Simulation summary

When unstrained La2O3 (P-3m1) is measured, the electronic permittivity is 4 (from refractive index squared) and the refractive index is 2.03 (at 589 nm).
Q: What does DFT-PBEsol give for A-type La₂O₃ ((101̄0) in-plane biaxial strain of +1.5%)?
A: The wavenumber of the lowest-lying optical phonon at the Brillouin zone centre (negative if imaginary) is 101.0 cm-1, the relative permittivity εr (electronic contribution, averaged over directions) is 4.842 and the n_avg (long-wavelength limit, mean over directions) is 2.200.

Q: What does PET-OMat-S (machine-learned potential) give for orthorhombic LaHfCoAu [Amm2, No. 38]?
A: The wavenumber of the lowest-lying optical phonon at the Brillouin zone centre (negative if imaginary) is 13.65 cm-1.